Computed values

Formula, Method, Remark, Thermochemical reaction threshold ΔE(0 K) [eV]
the gas-phase dissociative ionization e⁻ + AlH3(CO) → AlH3 + CO⁺ + 2 e⁻, r2SCAN-D4//ωB97X-D3(BJ), not checked against measurements, 14.40
electron-attachment-induced cleavage of vapor-phase AlF₂Cl into neutral AlFCl and the atomic fluorine anion, r2SCAN-D4//ωB97X-D3(BJ), not checked against measurements, 3.19
the gas-phase dissociative ionization e⁻ + GaMe3(OMe2) → GaMe2(OMe2) + CH3⁺ + 2 e⁻, PBE0-D3(BJ)//ωB97X-D3(BJ), not checked against measurements, 13.21
the gas-phase dissociative ionization e⁻ + PH2(NEtMe) → PH2 + NEtMe⁺ (rearranged) + 2 e⁻, PBE0-D3(BJ)//ωB97X-D3(BJ), not checked against measurements, 7.92
gas-phase ion-pair formation e⁻ + GaEtCl2 → GaEtCl⁺ + Cl⁻ + e⁻, CCSD(T)//ωB97X-D3(BJ), not checked against measurements, 7.75
the gas-phase dissociative electron attachment e⁻ + BH2(AsH3) → BH(AsH3) + H⁻, CCSD(T)//ωB97X-D3(BJ), "not checked against measurements; a ground state's spin is unsure; a species has a lower, rearranged form; the neutral has a lower form", 3.53
dissociative electron attachment to gas-phase IrF₂(NH₂) yielding IrF(NH₂)⁻ + F, ωB97M-V//ωB97X-D3(BJ), not checked against measurements, 1.85
the gas-phase dissociative electron attachment e⁻ + HCHO → HCO⁻ + H, CCSD(T)//ωB97X-D3(BJ), not checked against measurements, 3.42